Computed values

When substitutional Y on the Hf site in the Mo(110)/m-HfO2(010)/Mo(110) metal–insulator–metal stack (2.6 Å from the outermost atomic plane of the electrode at interface 1, coordinated by 1 Mo and 5 O, 9.4×10¹³ cm⁻²) is calculated with DFT (PBEsol) (remark: one site in one model), the electrons donated by the defect to the electrode (Bader) is -0.19 and the Bader partial charge of Y is 1.99 e.
We ran DFT (PBEsol) on substitutional Ti at the Zr site in an amorphous ZrO2 stack between TiN(001) electrodes with 5.2 extra O/nm² (2.3 Å from the outermost atomic plane of the electrode at interface 1, coordinated by 1 N and 6 O, 8.6×10¹³ cm⁻²) (remark: one site in one model) and found that its electrons donated by the defect to the electrode (Bader) is -0.04 and its Bader partial charge of Ti is 2.19 e.
We ran DFT (r2SCAN) on substitutional F at the O site in amorphous HfO2 between two Ru(0001) electrodes (within the amorphous HfO2 layer, d = 4.0 Å from the electrode's outermost plane, interface 1, 3 Hf neighbours, 10.5×10¹³ cm^-2) (remark: one site in one model; the defect moves or rebonds away from this site) and found that its electrons donated by the defect to the electrode (Bader) is 0.47, its Bader partial charge of F is -0.79 e and its shortest bond length of the F atom, to Hf is 2.050 angstrom.
We ran hybrid DFT (HSE06) on the Al_Si defect in an a-HfO2/a-SiO2 stack between TiN(001) electrodes with 1.7 surplus O/nm² (2.9 Å from the electrode's outer plane at interface 2 (with the amorphous SiO2), at a site bonded to 4 O, 8.6×10¹³ per cm²) (remark: one site in one model) and found that its electrons donated by the defect to the electrode (Bader) is -0.40 and its Bader partial charge of Al is 2.58 e.